RPBE on rescaled r2SCAN geometries predicts that interstitial O in V2AlC in P63/mmc (under 1 bar each of H2O and H2, if no compound forms) (remark: not checked against measurements; beyond the dilute limit, so only a formal value) has a log10 of the solubility in O atoms per host atom (100 °C) of 2.9, a log10 of the solubility in O atoms per host atom (400 °C) of 0.4 and a log10 of the solubility in O atoms per host atom (800 °C) of -0.7.